We ran r2SCAN+rVV10//rev-vdW-DF2 on CH3CH* dissociation to CH2CH* + H* at the (211) surface of iridium (remark: the same calculation in rev-vdW-DF2 missed its lab check) and found that its activation barrier from the adsorbed reactant is 0.14 eV. When CHC* dissociation to C2* + H* at the (321) surface of molybdenum is calculated with RPBE//rev-vdW-DF2, the activation barrier from the adsorbed reactant is 0.77 eV. When the elementary step SiHCl* + * → SiCl* + H* on tetragonal MoSi2(112) with Si termination is calculated with rev-vdW-DF2 (remark: this method missed its lab check; the barrier may be too low, as DFT didn't follow the whole path), the activation barrier from the adsorbed reactant is 0.60 eV. When AlCl2I(ads) → AlCl2(ads) + I(ads) on Al-terminated θ-phase CuAl2(001) is calculated with RPBE//rev-vdW-DF2, the activation barrier from the adsorbed reactant is 0.32 eV and the energy of the transition state relative to the gas-phase reactant is -0.91 eV. When CH3NC(CH3)NC* dissociation to CH2NC(CH3)NC* + H* at the (0001) surface of ruthenium is calculated with rev-vdW-DF2 (remark: this method missed its lab check), the activation barrier from the adsorbed reactant is 0.40 eV. When the reaction Al(Me-amd)(CH3)2* → Al(Me-amd)(CH3)* + CH3* on Rh(111) (Me-amd: N,N'-dimethylacetamidinate) is calculated with optB88-vdW//rev-vdW-DF2 (remark: the same calculation in rev-vdW-DF2 missed its lab check), the activation barrier from the adsorbed reactant is 0.28 eV and the energy of the transition state relative to the gas-phase reactant is -2.21 eV. We ran r2SCAN+rVV10//rev-vdW-DF2 on the dissociation of SiH3OC(CH3)(CHC(CH3)(O))* into SiH2OC(CH3)(CHC(CH3)(O))* and H* on Si-terminated PtSi(011) (lattice parameters b < a < c) (remark: the same calculation in rev-vdW-DF2 missed its lab check; a lower, chelated state may have been missed) and found that its activation barrier from the adsorbed reactant is 0.31 eV. We ran rev-vdW-DF2 on *SiHF3 → *SiHF2 + *F on C54-TiSi2(111) (Si-terminated) (remark: this method missed its lab check; a pose with a barely broken bond is lower; a lower path, on which other bonds change too, may exist) and found that its activation barrier from the adsorbed reactant is 1.12 eV. We ran rev-vdW-DF2 on the dissociation step AlH3(N(CH3)3)(ad) → AlH3(ad) + N(CH3)3(ad) on the Al-terminated Al3Ti(110) slab (remark: this method missed its lab check) and found that its activation barrier from the adsorbed reactant is 0.57 eV and its energy of the transition state relative to the gas-phase reactant is -0.89 eV. When Al(C2H5)* → Al* + C2H5* on the Al/Co-terminated CoAl(110) surface is calculated with r2SCAN+rVV10//rev-vdW-DF2 (remark: the same calculation in rev-vdW-DF2 missed its lab check; the slab's lower magnetic state isn't used), the activation barrier from the adsorbed reactant is 1.35 eV.